At the r2SCAN + spin-orbit coupling level, Y2Mn3FeGe4 (P-4m2) shows a magnetocrystalline anisotropy K of 0.19 MJ/m³, a MCA energy of 0.051 meV per magnetic atom, a magnetic anisotropy field HK of 1.2 T, a κ (magnetic hardness) of 1.29 and a BH_max limit of 28 kJ/m³. According to r2SCAN + spin-orbit coupling, Al₆Co₅Cr (Cmmm, No. 65) has a magnetocrystalline anisotropy K of 0.14 MJ/m³, a MCA energy of 0.031 meV per magnetic atom, a magnetic anisotropy field HK of 1.1 T, a κ (magnetic hardness) of 1.28 and a BH_max limit of 22 kJ/m³. According to r2SCAN + spin-orbit coupling, Co₂Hf₂Ni (Immm, No. 71) has a magnetocrystalline anisotropy K of 0.43 MJ/m³ and a MCA energy of 0.10 meV per magnetic atom. According to r2SCAN + spin-orbit coupling, CrFe₂Pt₉ (P4/mmm, No. 123) has a magnetocrystalline anisotropy K of 2.79 MJ/m³ and a MCA energy of 1.0 meV per magnetic atom. According to r2SCAN + spin-orbit coupling, CoCu₂Ni₅ (I4/mmm, No. 139) has a magnetocrystalline anisotropy K of -0.55 MJ/m³ and a MCA energy of -0.050 meV per magnetic atom. According to r2SCAN + spin-orbit coupling, FeGaRhV (F4̄3m, No. 216) has a magnetocrystalline anisotropy K of -0.44 MJ/m³ and a MCA energy of -0.14 meV per magnetic atom. At the r2SCAN + spin-orbit coupling level, Fe₈SiTi₃ (R3m, No. 160) shows a magnetocrystalline anisotropy K of -0.074 MJ/m³. According to r2SCAN + spin-orbit coupling, Co₆FePt (C2/m, No. 12) has a magnetocrystalline anisotropy K of 1.17 MJ/m³, a MCA energy of 0.097 meV per magnetic atom, a magnetic anisotropy field HK of 1.6 T, a κ (magnetic hardness) of 0.67 and a BH_max limit of 655 kJ/m³. At the r2SCAN + spin-orbit coupling level, CrFO (P2₁/c, No. 14) shows a magnetocrystalline anisotropy K of 0.066 MJ/m³ and a MCA energy of 0.013 meV per magnetic atom. According to r2SCAN + spin-orbit coupling, Ni₅Rh₂W (C2/m, No. 12) has a magnetocrystalline anisotropy K of 0.93 MJ/m³ and a MCA energy of 0.19 meV per magnetic atom. According to r2SCAN + spin-orbit coupling, Fe₃Hf₂Si₄ (Cmce, No. 64) has a magnetocrystalline anisotropy K of 0.052 MJ/m³ and a MCA energy of 0.013 meV per magnetic atom. According to r2SCAN + spin-orbit coupling, Zr3Mn2Cu (P4/mmm) has a magnetocrystalline anisotropy K of 0.47 MJ/m³, a MCA energy of 0.16 meV per magnetic atom, a magnetic anisotropy field HK of 2.4 T, a κ (magnetic hardness) of 1.54 and a BH_max limit of 49 kJ/m³.